CaMgSi2N4 (I-4) was studied in DFT-PBEsol (remark: doubtful), where its directional harmonic mean hole mass ⟨1/m<sub>h</sub>*⟩⁻¹ equals 1.863 m_e. Ba<sub>5</sub>SSe<sub>4</sub> (Immm) was studied in DFT-r2SCAN, where its static relative permittivity equals 13. Within DFT-PBEsol, ZnPb<sub>5</sub>S<sub>5</sub>Te (Cm) is found to have a volume per atom of 27 Å³/atom. Bi<sub>4</sub>PtPd<sub>3</sub>Gd<sub>4</sub> (P-43m) was studied in DFT-r2SCAN, where its total magnetic moment per atom equals 2.3 μB/atom. hexagonal InFeO3 (P63/mmc) was studied in MACE-MPA-0 (machine-learned potential) (remark: not the ground state; without LO-TO splitting), where its highest phonon wavenumber at q = 0 (without LO–TO splitting) equals 521 cm^-1. Ni<sub>2</sub>IrRuSi<sub>8</sub> (P4/mmm) was studied in BLYP, where its electronic density of states near the Fermi level (within about 0.4 eV) equals 0.317 states/eV per atom. ZrHfZn4 (F-43m) was studied in MACE-MPA-0 (machine-learned potential), where its lowest q = 0 optical phonon frequency ν<sub>opt</sub> (minus sign if imaginary) equals 91.86 cm^-1. Li2LaYTe4 (P2/m) was studied in DFT (LDA), where its volume per atom equals 28 Å³/atom. Within PET-OMAD-S (machine-learned potential), Au3Cu (I4/mmm) (+1.2% biaxial strain in the (100) plane) is found to have an E(ε) − E(0) of 0.854 meV per atom and a mean in-plane stress σ<sub>∥</sub> (positive = tensile) of 0.701 GPa. Hf<sub>6</sub>CNO (P312) was studied in HISS, where its volume per atom equals 16 Å³/atom. Ni<sub>2</sub>CuPt<sub>6</sub>Co<sub>3</sub> (C2/m) was studied in EAM (force field), where its bulk modulus B<sub>0</sub> equals 218 GPa. Within HISS, TaSb4 (C2/c) is found to have a volume per atom of 27 Å³/atom. Within HSEsol, ScLuLa<sub>6</sub>O<sub>2</sub> (Fm-3m) is found to have a computed band gap E<sub>g</sub> of 0.0 eV. AsBrZn2 (P-4m2) was studied in DFT-PBEsol (remark: without LO-TO splitting), where its highest phonon wavenumber at q = 0 (without LO–TO splitting) equals 291 cm^-1. AlGa<sub>3</sub>P<sub>2</sub>Sb<sub>2</sub> (R3m) (at the lattice parameters of Ga<sub>3</sub>AlAs<sub>2</sub>Sb<sub>2</sub>) was studied in DFT-PBEsol, where its lowest q = 0 optical phonon frequency ν<sub>opt</sub> (minus sign if imaginary) equals 42.13 cm^-1. AgLa<sub>2</sub>Si (Fm-3m) was studied in MACE-MPA-0 (machine-learned potential), where its bulk modulus B<sub>0</sub> equals 53 GPa.